Simulation summary

Calculations on adsorbed GeH4 on bare Ru(0001) (coverage 0.99 per nm², reacted: split into GeH (on Ru) and 3 × H (on Ru), 3 Ge-H bonds opened) with vdW-DF2 yield a shortest bond from adsorbate Ge to surface Ru of 2.51 Å.